Simulation summary

[HSE06 hybrid DFT] Nb5Ag (Cmmm), +3% uniaxial strain along [100] (remark: without LO-TO splitting): highest phonon wavenumber at q = 0 (without LO–TO splitting) = 243 cm^-1
[GGA-PBEsol] RbTaSCl4 (C2, monoclinic), +2% (010) biaxial strain (remark: without LO-TO splitting): highest phonon wavenumber at q = 0 (without LO–TO splitting) = 460 cm^-1
[GGA-PBEsol] HgZn3Se2Te2 (R3m, rhombohedral), +2% uniaxial deformation along [1-100], cell otherwise fixed (remark: without LO-TO splitting): highest phonon wavenumber at q = 0 (without LO–TO splitting) = 215 cm^-1
[HISS] ScAu2Si2 (I4/mmm, tetragonal) (remark: without LO-TO splitting): highest phonon wavenumber at q = 0 (without LO–TO splitting) = 559 cm^-1
[GGA-PBEsol] CoNiAl2 (P4/mmm, tetragonal), at the lattice parameters of CoNiZn2 (remark: without LO-TO splitting): highest phonon wavenumber at q = 0 (without LO–TO splitting) = 391 cm^-1
[GFN1-xTB (tight binding)] dhcp palladium (P6_3/mmc, hexagonal), +0.8% axial strain in the [11-20] direction (remark: without LO-TO splitting): highest phonon wavenumber at q = 0 (without LO–TO splitting) = 190 cm^-1
[PET-OMat-S (machine-learned potential)] CeAgGe (P6_3mc, hexagonal) (remark: without LO-TO splitting): highest phonon wavenumber at q = 0 (without LO–TO splitting) = 187 cm^-1
[r2SCAN meta-GGA] In2GaP2As (Cm, monoclinic) (remark: without LO-TO splitting): highest phonon wavenumber at q = 0 (without LO–TO splitting) = 352 cm^-1
[PET-OMat-S (machine-learned potential)] LaAuZn2Al (Imm2, orthorhombic) (remark: without LO-TO splitting): highest phonon wavenumber at q = 0 (without LO–TO splitting) = 234 cm^-1
[PET-OMAD-S (machine-learned potential)] Pb2Ge2PAs3 (C2, monoclinic) (remark: without LO-TO splitting): highest phonon wavenumber at q = 0 (without LO–TO splitting) = 355 cm^-1
[PET-OMat-S (machine-learned potential)] V3B4 (Immm, orthorhombic), -2% axial strain in the [100] direction (remark: without LO-TO splitting): highest phonon wavenumber at q = 0 (without LO–TO splitting) = 892 cm^-1
[r2SCAN meta-GGA] Ba2YO3F (P4/nmm, tetragonal) (remark: without LO-TO splitting): highest phonon wavenumber at q = 0 (without LO–TO splitting) = 566 cm^-1
[PET-OMAD-S (machine-learned potential)] TiZrC (P3m1, trigonal) (remark: without LO-TO splitting): highest phonon wavenumber at q = 0 (without LO–TO splitting) = 608 cm^-1
[r2SCAN meta-GGA] Ca6PtAg (Amm2, orthorhombic), +2.25% uniaxial deformation along [010], cell otherwise fixed (remark: without LO-TO splitting): highest phonon wavenumber at q = 0 (without LO–TO splitting) = 194 cm^-1
[MACE-MPA-0 (machine-learned potential)] Zr3Pd2Zn (P4mm) (remark: without LO-TO splitting): highest phonon wavenumber at q = 0 (without LO–TO splitting) = 212 cm^-1
[PET-OMAD-S (machine-learned potential)] Nb2TaMo (Pmmm), on the lattice of Nb2WMo (remark: without LO-TO splitting): highest phonon wavenumber at q = 0 (without LO–TO splitting) = 246 cm^-1